The reaction NH2* + benzaldehyde → N=C7H6* + H2O on a-Si₃N₄ with an areal density of 4.3 per nm² for NH₂ and 4.3 per nm² for NH (1.16 nm² slab cell, gas phase at 10 Pa) was studied in transition-state theory on optB88-vdW//r²SCAN+rVV10 (remark: r2SCAN+rVV10 missed its lab check on sticking probabilities; its edge-sharing tetrahedra may be unusually reactive; one patch of a glass that a learned potential made; the saddle may be that of another motion; the slab has a lower form; with estimated vibrations), where its log10 of the site-normalized net reaction rate in s⁻¹ at 150 °C, with competing channels neglected equals -12.5, its log10 of the site-normalized net reaction rate in s⁻¹ at 250 °C, with competing channels neglected equals -10.7, its log10 of the site-normalized net reaction rate in s⁻¹ at 350 °C, with competing channels neglected equals -9.5 and its log10 of the site-normalized net reaction rate in s⁻¹ at 450 °C, with competing channels neglected equals -8.6.
The reaction Ru(tmm)(CO)3 → Ru(tmm)(CO)2* + CO* (Ru(tmm)(CO)3 = tricarbonyl(trimethylenemethane)ruthenium) at a full inhibitor layer of pyridine (bound by pyridine → C5H4N* + ½ H2; 4.7 per nm²) on clean (111) surface of copper (1.48 nm² slab cell, gas phase at 10 Pa) was studied in transition-state theory on optB88-vdW//r²SCAN+rVV10 (remark: not checked against measurements; a higher saddle may lie on the way; a surface atom is drawn up, over an unknown barrier; an unconfirmed saddle; the product can fall back, so it assumes a further step that takes 1 s; with estimated vibrations), where its log10 of the site-normalized net reaction rate in s⁻¹ at 150 °C, with competing channels neglected equals -29.2, its log10 of the site-normalized net reaction rate in s⁻¹ at 250 °C, with competing channels neglected equals -26.2 and its log10 of the site-normalized net reaction rate in s⁻¹ at 350 °C, with competing channels neglected equals -24.1.
Within transition-state theory on rev-vdW-DF2//r²SCAN+rVV10, the reaction Ru(tmm)(CO)3 → Ru(tmm)(CO)2* + CO (Ru(tmm)(CO)3 = tricarbonyl(trimethylenemethane)ruthenium) at a full inhibitor layer of methanesulfonic acid (bound by MeSO3H + OH* → CH3SO3* + H2O; 3.4 per nm²) on amorphous SiO2 with 4.1 OH per nm² (1.45 nm² cell, gas at 10 Pa) (remark: not checked against measurements; from a constrained structure, not a true saddle; one patch of a glass that a learned potential made; the constraint may raise the top; the slab has a lower form; with estimated vibrations) is found to have a log10 of the site-normalized net reaction rate in s⁻¹ at 150 °C, with competing channels neglected of -35.5, a log10 of the site-normalized net reaction rate in s⁻¹ at 250 °C, with competing channels neglected of -29.0 and a log10 of the site-normalized net reaction rate in s⁻¹ at 350 °C, with competing channels neglected of -24.6.
The reaction O-H* + Hf(OtBu)4 → O-Hf(OtBu)3* + tBuOH (Hf(OtBu)4 = tetrakis(tert-butoxo)hafnium) on amorphous Ta2O5 with 4.7 OH per nm² (1.27 nm² cell, gas at 10 Pa) was studied in transition-state theory on r²SCAN+rVV10 (remark: this method missed its lab check on sticking probabilities; a higher saddle may lie on the way; a lower path may exist; crowded by its periodic images; one patch of a glass that a learned potential made; the slab has a lower form), where its log10 of the site-normalized net reaction rate in s⁻¹ at 150 °C, with competing channels neglected equals 4.1, its log10 of the site-normalized net reaction rate in s⁻¹ at 250 °C, with competing channels neglected equals 4.0, its log10 of the site-normalized net reaction rate in s⁻¹ at 350 °C, with competing channels neglected equals 4.0 and its log10 of the site-normalized net reaction rate in s⁻¹ at 450 °C, with competing channels neglected equals 4.0.
Within transition-state theory on optB88-vdW//r²SCAN+rVV10, the reaction HfCl4 → HfCl3* + Cl* at a full inhibitor layer of 1,2-ethanedithiol (bound by ethanedithiol → C2H4* + 2 S* + H2; 2.0 per nm²) on clean (110) surface of tungsten (1.48 nm² slab cell, gas phase at 10 Pa) (remark: not checked against measurements; an unconfirmed saddle; the inhibitors move aside, over an unknown barrier; the product can fall back, so it assumes a further step that takes 1 s; with estimated vibrations) is found to have a log10 of the site-normalized net reaction rate in s⁻¹ at 150 °C, with competing channels neglected of -3.9, a log10 of the site-normalized net reaction rate in s⁻¹ at 250 °C, with competing channels neglected of -5.9 and a log10 of the site-normalized net reaction rate in s⁻¹ at 350 °C, with competing channels neglected of -7.1.
Within transition-state theory on rev-vdW-DF2//r²SCAN+rVV10, the reaction HfCl4 → HfCl3* + Cl* at a full inhibitor layer of (dimethylamino)trimethylsilane (bound by SiMe3(NMe2) + H* → SiC3H9* + C2H7N; 2.8 per nm²), less one molecule per cell, on Cu₂O(100) with a bridging OH density of 5.6 nm⁻², as a model of the native oxide on Cu (1.43 nm² slab cell, gas phase at 10 Pa) (remark: not checked against measurements; from a constrained structure, not a true saddle; the product can fall back, so it assumes a further step that takes 1 s; with estimated vibrations) is found to have a log10 of the site-normalized net reaction rate in s⁻¹ at 150 °C, with competing channels neglected of 2.3, a log10 of the site-normalized net reaction rate in s⁻¹ at 250 °C, with competing channels neglected of 1.1 and a log10 of the site-normalized net reaction rate in s⁻¹ at 350 °C, with competing channels neglected of -1.0.
The reaction HfCl4 → HfCl3* + Cl* at a full inhibitor layer of butylphosphonic acid (bound by BuPO3H2 + OH* → PC4H10O3* + H2O; 3.3 per nm²) on amorphous HfO₂ film surface with an areal OH density of 6.7/nm² (1.19 nm² slab cell, gas phase at 10 Pa) was studied in transition-state theory on r²SCAN+rVV10 (remark: not checked against measurements; a lower path may exist; from a constrained structure, not a true saddle; one patch of a glass that a learned potential made; the product can fall back, so it assumes a further step that takes 1 s; the top may be a constrained point on the way into the layer; with estimated vibrations), where its log10 of the site-normalized net reaction rate in s⁻¹ at 150 °C, with competing channels neglected equals -0.8, its log10 of the site-normalized net reaction rate in s⁻¹ at 250 °C, with competing channels neglected equals -2.1 and its log10 of the site-normalized net reaction rate in s⁻¹ at 350 °C, with competing channels neglected equals -3.9.
The reaction nPrCOOH → C4H7O2* + H* (by O-H scission, with the H going to the surface's N; nPrCOOH = butanoic acid) on bare TiN(100) (1.16 nm² cell, gas at 10 Pa) was studied in transition-state theory on optB88-vdW//r²SCAN+rVV10 (remark: r2SCAN+rVV10 missed its lab check on sticking probabilities; the product can fall back, so it assumes a further step that takes 1 s; the saddle may be that of another motion), where its log10 of the site-normalized net reaction rate in s⁻¹ at 150 °C, with competing channels neglected equals 4.4, its log10 of the site-normalized net reaction rate in s⁻¹ at 250 °C, with competing channels neglected equals 2.8, its log10 of the site-normalized net reaction rate in s⁻¹ at 350 °C, with competing channels neglected equals 0.2 and its log10 of the site-normalized net reaction rate in s⁻¹ at 450 °C, with competing channels neglected equals -1.8.
Within transition-state theory on r²SCAN+rVV10, the reaction [C4H9S]* + HfCl4 → Cl* + [C4H9S]HfCl3 at a full inhibitor layer of butanethiol (bound by BuSH → C4H9S* + ½ H2; 6.1 per nm²), less one molecule per cell, on clean (0001) surface of cobalt (1.47 nm² slab cell, gas phase at 10 Pa) (remark: not checked against measurements; from a constrained structure, not a true saddle; the products lie above the transition state; the separated products may be too high; the top may be a constrained point on the way into the layer; with estimated vibrations) is found to have a log10 of the site-normalized net reaction rate in s⁻¹ at 150 °C, with competing channels neglected of -7.6, a log10 of the site-normalized net reaction rate in s⁻¹ at 250 °C, with competing channels neglected of -5.0 and a log10 of the site-normalized net reaction rate in s⁻¹ at 350 °C, with competing channels neglected of -3.1.
Within transition-state theory on rev-vdW-DF2//r²SCAN+rVV10, the reaction Si(nPr)(OMe)3 → Si(nPr)(OMe)2* + OMe* (Si(nPr)(OMe)3 = trimethoxy(propyl)silane) on clean (0001) surface of ruthenium (1.01 nm² slab cell, gas phase at 10 Pa) (remark: this method missed its lab check on sticking probabilities; the product can fall back, so it assumes a further step that takes 1 s) is found to have a log10 of the site-normalized net reaction rate in s⁻¹ at 150 °C, with competing channels neglected of 4.3, a log10 of the site-normalized net reaction rate in s⁻¹ at 250 °C, with competing channels neglected of 1.7, a log10 of the site-normalized net reaction rate in s⁻¹ at 350 °C, with competing channels neglected of -1.3 and a log10 of the site-normalized net reaction rate in s⁻¹ at 450 °C, with competing channels neglected of -3.4.
Within transition-state theory on optB88-vdW//r²SCAN+rVV10, the reaction MoCl5 → MoCl4* + Cl* at a full inhibitor layer of bis(dimethylamino)dimethylsilane (bound by SiMe2(NMe2)2 → SiC6H17N2* + ½ H2; 2.0 per nm²) on clean (110) surface of molybdenum (1.54 nm² slab cell, gas phase at 10 Pa) (remark: not checked against measurements; from a constrained structure, not a true saddle; other bonds change too; the adsorbed precursor is ionized, so this holds only at about one per cell; the inhibitors move aside, over an unknown barrier; with estimated vibrations) is found to have a log10 of the site-normalized net reaction rate in s⁻¹ at 250 °C, with competing channels neglected of 4.1, a log10 of the site-normalized net reaction rate in s⁻¹ at 400 °C, with competing channels neglected of 4.1 and a log10 of the site-normalized net reaction rate in s⁻¹ at 550 °C, with competing channels neglected of 4.0.
Within transition-state theory on r²SCAN+rVV10, the reaction O-H* + MoCl5 → O-MoCl4* + HCl on amorphous WO3 with 4.1 OH per nm² (a model of tungsten's native oxide) (1.46 nm² cell, gas at 10 Pa) (remark: this method missed its lab check on sticking probabilities; a lower path may exist; one patch of a glass that a learned potential made) is found to have a log10 of the site-normalized net reaction rate in s⁻¹ at 150 °C, with competing channels neglected of -1.4, a log10 of the site-normalized net reaction rate in s⁻¹ at 250 °C, with competing channels neglected of 0.6, a log10 of the site-normalized net reaction rate in s⁻¹ at 350 °C, with competing channels neglected of 0.6 and a log10 of the site-normalized net reaction rate in s⁻¹ at 450 °C, with competing channels neglected of 0.6.
Within transition-state theory on r²SCAN+rVV10, the reaction RuCpEt(CO)2 → Ru(C5H5)Et(CO)* + CO* (RuCpEt(CO)2 = dicarbonyl(cyclopentadienyl)(ethyl)ruthenium) on clean (111) surface of platinum (1.07 nm² slab cell, gas phase at 10 Pa) (remark: this method missed its lab check on sticking probabilities; its electronic state is in doubt) is found to have a log10 of the site-normalized net reaction rate in s⁻¹ at 150 °C, with competing channels neglected of 4.2, a log10 of the site-normalized net reaction rate in s⁻¹ at 250 °C, with competing channels neglected of 4.1, a log10 of the site-normalized net reaction rate in s⁻¹ at 350 °C, with competing channels neglected of 4.0 and a log10 of the site-normalized net reaction rate in s⁻¹ at 450 °C, with competing channels neglected of 3.7.
Within transition-state theory on optB88-vdW//r²SCAN+rVV10, the reaction MoCl5 → MoCl4* + Cl* at a full inhibitor layer of acetylacetone (enol) (bound by Hacac → C5H7O2* + H*; 2.6 per nm²), less one molecule per cell, on bare C54-phase TiSi₂(001) (1.57 nm² slab cell, gas phase at 10 Pa) (remark: not checked against measurements; from a constrained structure, not a true saddle; other bonds change too; the inhibitors move aside, over an unknown barrier; the product can fall back, so it assumes a further step that takes 1 s; the slab has a lower form; with estimated vibrations) is found to have a log10 of the site-normalized net reaction rate in s⁻¹ at 250 °C, with competing channels neglected of 4.0, a log10 of the site-normalized net reaction rate in s⁻¹ at 400 °C, with competing channels neglected of 3.7 and a log10 of the site-normalized net reaction rate in s⁻¹ at 550 °C, with competing channels neglected of 3.4.
Within transition-state theory on HSE06-D3(BJ)//r²SCAN+rVV10, the reaction Mo(C6H6)2 → Mo(C6H6)* + C6H6 at a full inhibitor layer of aniline (bound by aniline + OH* → C6H6N* + H2O; 4.5 per nm²) on amorphous Al₂O₃ film surface with an areal OH density of 7.2/nm² (1.11 nm² slab cell, gas phase at 10 Pa) (remark: not checked against measurements; a structure isn't fully relaxed; a surface atom is drawn up, over an unknown barrier; from a constrained structure, not a true saddle; one patch of a glass that a learned potential made; the final products' energy is unknown; the slab has a lower form; with estimated vibrations) is found to have a log10 of the site-normalized net reaction rate in s⁻¹ at 150 °C, with competing channels neglected of -110.3, a log10 of the site-normalized net reaction rate in s⁻¹ at 250 °C, with competing channels neglected of -89.0 and a log10 of the site-normalized net reaction rate in s⁻¹ at 350 °C, with competing channels neglected of -74.6.